isolated system of one neutral cobalt atom and one neutral lead atom, lowest-energy spin-unrestricted solution found / scalar-relativistic r2SCAN / S² expectation value at an internuclear distance of 0.35 Å: 3.76 / S² expectation value at an internuclear distance of 0.4 Å: 3.76 / S² expectation value at an internuclear distance of 0.45 Å: 0.76 / S² expectation value at an internuclear distance of 0.5 Å: 0.76 / S² expectation value at an internuclear distance of 0.6 Å: 0.76 / S² expectation value at an internuclear distance of 0.7 Å: 0.76
isolated system of one neutral potassium atom and one neutral scandium atom, lowest-energy spin-unrestricted solution found / scalar-relativistic r2SCAN / S² expectation value at an internuclear distance of 0.2 Å: 2.03 / S² expectation value at an internuclear distance of 0.25 Å: 2.00 / S² expectation value at an internuclear distance of 0.3 Å: 0.00 / S² expectation value at an internuclear distance of 0.35 Å: 0.00 / S² expectation value at an internuclear distance of 0.4 Å: 2.00 / S² expectation value at an internuclear distance of 0.45 Å: 2.00